Compound, System, Theory, avg. d(Ru–O_carboxyl) [Å], Mean Ru–O(hydroxido) bond length [Å], Average Ru–O_w bond distance [Å], Count of donated hydrogen bonds to outer-sphere water, Count of accepted hydrogen bonds from outer-sphere water
aqueous [Ru(C3H2O4)(OH)(H2O)4]⁻ ion, "octahedral, singlet, ligand bound by 1 carboxyl O; ligand, in any protonation state: malonate", B3LYP-D4/C-PCM with 12 explicit outer waters, 2.102, 2.129, 2.161, 6, 9